Simulation summary

When rock-salt CdO (+2% biaxial strain in the (110) plane, other dimensions held) is calculated with r²SCAN-L, the density of states within about 0.2 eV of the Fermi level is 0.232 states/eV per atom, the mean Fermi velocity is 1.961 10⁵ m/s, the energy relative to the unstrained cell is 9.378 meV/atom and the mean in-plane stress, positive in tension is 5.660 GPa.
When Fe3GeO4 [I-42m] is calculated with PBEsol (remark: not the ground state), the density of states within about 0.2 eV of the Fermi level is 0.703 states/eV per atom, the spin polarisation near the Fermi level is -99.54 % and the largest spin moment on one atom is 3.389 μB.
When Mg2PtGaO6 [R3] is calculated with SG4, the density of states within about 0.2 eV of the Fermi level is 0.503 states/eV per atom.
We ran r²SCAN+rVV10 on Ti2Co2Ag [P4/mbm] (on the lattice of Hf2Co2Ag) and found that its density of states within about 0.2 eV of the Fermi level is 0.818 states/eV per atom.
We ran r2SCAN on LiO3 [Imm2] and found that its density of states within about 0.2 eV of the Fermi level is 0.188 states/eV per atom and its mean Fermi velocity is 3.547 10⁵ m/s.
We ran LDA on CoSnO3 [R-3] and found that its density of states within about 0.2 eV of the Fermi level is 0.877 states/eV per atom, its spin polarisation near the Fermi level is -99.73 % and its largest spin moment on one atom is 2.547 μB.
We ran r2SCAN on Mo2Cr2C3 [C2/m] (on the lattice of Ti2Cr2C3) and found that its density of states within about 0.2 eV of the Fermi level is 0.639 states/eV per atom.
When W2Ru3Ni [Cm] is calculated with PBEsol, the density of states within about 0.2 eV of the Fermi level is 1.060 states/eV per atom.
We ran LDA (VWN) on K2ScRuO6 [Fm-3m] and found that its density of states within about 0.2 eV of the Fermi level is 0.350 states/eV per atom.
When Ni2Cu2Sn3 [Amm2] is calculated with LDA, the density of states within about 0.2 eV of the Fermi level is 0.456 states/eV per atom.
When ordered TiSi0.5Ge0.5 [Pmc21] is calculated with r2SCAN, the density of states within about 0.2 eV of the Fermi level is 0.275 states/eV per atom.
We ran r2SCAN on Ru7Co [Fm-3m] (-0.8% biaxial strain in the (001) plane) and found that its density of states within about 0.2 eV of the Fermi level is 1.007 states/eV per atom, its energy relative to the unstrained cell is 2.873 meV/atom and its mean in-plane stress, positive in tension is -4.499 GPa.